In8As3PSb4 in P3m1 by PET-OMAD-S (machine-learned potential) → bulk modulus B 46 GPa
TiWN2 in P-3m1 by SevenNet-l3i5 (machine-learned potential) → atomic volume 10.1 A^3/atom
L10 FePt in P4/mmm, (110) surface, 5.7 Å film by DFT (PBEsol) → surface energy 2.54 J m-2
Ni2GeSi in Pmc2_1 by SevenNet-0 (machine-learned potential) → lowest Γ-point phonon frequency excluding acoustic modes (imaginary reported as negative) 89.66 1/cm